First-principles data

A gain peak (mostly the symmetric Si-H stretch of SiH3 bonded to Ge) in the infrared difference spectrum (after less before, reacting groups only, field normal to the surface, 20 cm-1 line width) of the step SiH3Cl(g) → SiH3* + Cl* (at neighbouring atoms of two dimers in one row (bare Ge and bare Ge)) on Si(001)-(2×1):H surface (termination intact outside the sites involved) (A_cell = 2.4 nm²) was studied in r2SCAN+rVV10 (remark: not checked against measurements; this method's intensities are noisy on Si and Ge, and weak ones by twofold or more; the product may have lower forms), where its height-matched single-line IR intensity gained per simulation cell equals 18 km/mol.